Calculated properties

When Sc3Ru2Ga (P4/mmm, #123) is calculated with r²SCAN, the density of states at the Fermi energy is 0.48 per eV per atom.
When Sr8PdBi5 (I-4, #82) is calculated with r2SCAN+rVV10, the density of states at the Fermi energy is 0.63 per eV per atom.